DFT results

| formula | method | adsorption energy of the last O atoms [eV] | mean O adsorption energy [eV] |
|---|---|---|---|
| surface oxygen on a monolayer Pd film on Ru(0001) after 1 × 10⁻⁶ Torr·s of O2 at 450 K | r2SCAN (VASP) | -0.912 | -0.905 |